Computed values

We ran DFT (r2SCAN) on SnTiSrBaO$_6$ (Pmmm) (at 7.5 GPa) (remark: without LO-TO splitting) and found that its highest Γ-point phonon frequency is 819 cm-1.